Task: estimate the HSE06 result for F on the O site in monoclinic HfO2 (P2_1/c, no. 14) (on the O site with 3 Hf neighbours at a mean 2.08 Å, net spin 0 μB at charge +1 and 1 μB at charge 0) (remark: from an extrapolated curve; such values missed their lab check).
Answer: E_rel (q = 0, from the q = +1 geometry) 0.71 eV and Huang–Rhys factor for lattice relaxation after the charge-state change +1 → 0, evaluated in charge state 0 18